Calculated properties

DFT-HSE06 run on HfTa2V3C3 (space group P3m1) finished: formation energy per atom = -0.6 eV per atom
mBEEF run on Zr6PtSi2 (space group P-62m) finished: formation energy per atom = -0.7 eV per atom
MACE-MPA-0 (machine-learned potential) run on Cd2SnSSe2 (space group P3m1) finished: formation energy per atom = -0.5 eV per atom
DFT-PBEsol run on MoWFe6Si4 (space group I4/mmm) finished: formation energy per atom = -0.5 eV per atom
DFT-HSE06 run on Mg2WRh3 (space group P4/mmm) (remark: doubtful: it includes the strain energy of another functional's geometry) finished: formation energy per atom = -0.4 eV per atom
SevenNet-l3i5 (machine-learned potential) run on Sc2Se3 (space group Pnma) finished: formation energy per atom = -1.6 eV per atom
DFT-PBEsol run on Pd3PtSn4 (space group Pm) finished: formation energy per atom = -0.6 eV per atom
DFT-r2SCAN run on Cd2Mn2SeTe3 (space group P3m1) (remark: not the ground state) finished: formation energy per atom = -0.6 eV per atom
DFT-HSE06 run on TiMo3S5Se3 (space group P3m1) (remark: doubtful: it includes the strain energy of another functional's geometry) finished: formation energy per atom = -0.7 eV per atom
BEEF-vdW run on TiW3CN3 (space group P-6m2) finished: formation energy per atom = -0.6 eV per atom
DFT-r2SCAN run on Sr2LaFeO6 (space group Fm-3m) (remark: not the ground state) finished: formation energy per atom = -2.6 eV per atom
PET-MAD-S 1.6 (machine-learned potential) run on Zr3C2P (space group P63/mmc) finished: formation energy per atom = -1.2 eV per atom